According to ωB97M-V/SMD//B3LYP-D4 with no outer waters, [ZrF2(OH)2(H2O)2] dissolved in water (distorted octahedral, S = 0) has an E_HOMO of -11.229 eV, a LUMO energy (may be a diffuse state) of 0.549 eV, a gas-to-solution transfer energy (continuum solvent model) of -148.6 kJ/mol and an electric dipole moment (μ) of 11.41 D.
At the PBEsol + transition-state theory with r2SCAN vibrations level, the Li adatom on the Al/Li-terminated L1_2-Al3Li(110) surface (terminating atoms displaced, lowest energy found at the periodicity of the truncated bulk) (remark: the same calculation in r2SCAN missed its lab check on pure metals' adatoms; this form of the face wouldn't be stable in equilibrium) shows a log10 of the defect diffusion coefficient along [001] in cm²/s at 300 °C of -6.1.